First-principles data

With transition-state theory on r2SCAN+rVV10, we obtain for the reaction C3H9OSi* + H2O → C3H10OSi + OH* at a full inhibitor layer of (dimethylamino)trimethylsilane (bound by SiMe3(NMe2) + H* → SiC3H9* + C2H7N; 2.7 per nm²) on amorphous Al2O3 with 7.2 OH per nm² (1.11 nm² cell, gas at 10 Pa) (remark: this method missed its lab check on layers' densities and losses; a higher saddle may lie on the way; one patch of a glass that a learned potential made; other bonds change too; the slab has a lower form) a log10 of the net rate per site in s⁻¹, ignoring competing reactions (150 °C) of -4.2, a log10 of the net rate per site in s⁻¹, ignoring competing reactions (250 °C) of -3.3, a log10 of the net rate per site in s⁻¹, ignoring competing reactions (350 °C) of -2.7 and a log10 of the net rate per site in s⁻¹, ignoring competing reactions (450 °C) of -2.2.
Calculations on the reaction Hacac → acac* + H* (by O-H scission, opening one of the surface's Si-O bonds; Hacac = acetylacetone (enol)) on methylated a-SiO2 representing SiOCH, with surface densities of 2.8 nm⁻² for Si-CH3 and 1.4 nm⁻² for OH (1.45 nm² cell, gas at 10 Pa) with transition-state theory on optB88-vdW//r2SCAN+rVV10 (remark: r2SCAN+rVV10 missed its lab check on sticking probabilities; a lower path may exist; one patch of a glass that a learned potential made; the slab may have a lower form; with estimated vibrations) yield a log10 of the net rate per site in s⁻¹, ignoring competing reactions (150 °C) of -11.1, a log10 of the net rate per site in s⁻¹, ignoring competing reactions (250 °C) of -9.2, a log10 of the net rate per site in s⁻¹, ignoring competing reactions (350 °C) of -8.0 and a log10 of the net rate per site in s⁻¹, ignoring competing reactions (450 °C) of -7.8.
Calculations on the reaction [C2H3O2]* + Hf(OtBu)4 → OtBu* + [C2H3O2]Hf(OtBu)3 (Hf(OtBu)4 = tetrakis(tert-butoxo)hafnium) at a full inhibitor layer of acetic acid (bound by AcOH + NH2* → C2H3O2* + NH3; 4.3 per nm²) on amorphous Si3N4 with 4.3 NH2 and 4.3 NH per nm² (1.16 nm² cell, gas at 10 Pa) with transition-state theory on HSE06-D3(BJ)//r2SCAN+rVV10 (remark: not checked against measurements; a higher saddle may lie on the way; crowded by its periodic images; from a constrained structure, not a true saddle; its edge-sharing tetrahedra may be unusually reactive; one patch of a glass that a learned potential made; the slab has a lower form; with estimated vibrations) yield a log10 of the net rate per site in s⁻¹, ignoring competing reactions (150 °C) of -32.1, a log10 of the net rate per site in s⁻¹, ignoring competing reactions (250 °C) of -27.3 and a log10 of the net rate per site in s⁻¹, ignoring competing reactions (350 °C) of -24.1.
With transition-state theory on rev-vdW-DF2//r2SCAN+rVV10, we obtain for the reaction Ru(dmpd)2 → C14H21Ru* + H* (by C-H scission; Ru(dmpd)2 = bis(2,4-dimethylpentadienyl)ruthenium) at a full inhibitor layer of butanethiol (bound by BuSH → C4H9S* + ½ H2; 5.7 per nm²) on clean (0001) facet of Ru (1.57 nm² cell, gas at 10 Pa) (remark: not checked against measurements; a surface atom is drawn up, over an unknown barrier; from a constrained structure, not a true saddle; the final products' energy is unknown; with estimated vibrations) a log10 of the net rate per site in s⁻¹, ignoring competing reactions (150 °C) of -71.4, a log10 of the net rate per site in s⁻¹, ignoring competing reactions (250 °C) of -58.3 and a log10 of the net rate per site in s⁻¹, ignoring competing reactions (350 °C) of -49.3.